First-principles data

crystal, system, theory, remark, result
"hydroxylated α-cristobalite SiO2(101) (single silanols, 4.9 OH/nm²)", "reaction O-H* + Ge(OMe)4 → O-Ge(OMe)3* + MeOH (first ligand exchange), 1.63 nm² cell", transition-state theory on HSE06-D3(BJ)//r2SCAN+rVV10 with a ωB97M-V cluster correction, r2SCAN+rVV10 missed its lab check on barriers, log_10 k(100 °C) for barrier crossing by the adsorbed reactant (k in s⁻¹) 0.1; log_10 k(200 °C) for barrier crossing by the adsorbed reactant (k in s⁻¹) 2.6; log_10 k(300 °C) for barrier crossing by the adsorbed reactant (k in s⁻¹) 4.2; log_10 k(400 °C) for barrier crossing by the adsorbed reactant (k in s⁻¹) 5.4
vacant Zn site near the interface of an amorphous HfO2 overlayer on amorphous InGaZn4O7, 2.2 Å into the amorphous InGaZn4O7 from interface 1, r²SCAN, one site in one model; the glass itself may hold the carrier; the defect moves or rebonds away from this site; includes a wider rearrangement of the stack; the same calculation in HSE06 missed its lab check, (+1/-2) charge transition level above the VBM of amorphous InGaZn4O7 0.51 eV
TiN(001)/P4mm-PbZr0.5Ti0.5O3(001)/TiN(001) capacitor under short-circuit boundary conditions, "16 cation planes thick, ending in (Zr,Ti)O2 below and PbO above, ordered alloy, rock-salt TiN strained to fit the film, abrupt single-domain model, polarized away from the top interface", RPBE on r2SCAN+rVV10 geometries, "not checked against measurements; the electrode is strained by up to 5.5%; sensitive to spin; carriers spilled into the film in r2SCAN+rVV10, so barriers and fields reflect a pinned band edge, not the interface", "through-thickness electric field in the film (positive along P, negative against it) -1.0 MV/cm"
polar Pca2₁ Hf0.5Zr0.5O2 containing Ca on 6.25% of cation sites together with compensating O-site vacancies on 3.12% of O sites, "clamped to the polar phase's (001) plane at +2% biaxial strain, in its own lowest orientation, one quasi-random Hf15Zr15Ca2O62 cell", r2SCAN+rVV10, not checked against measurements, total energy relative to the ferroelectric orthorhombic (Pca2_1) film -18.1 meV per formula unit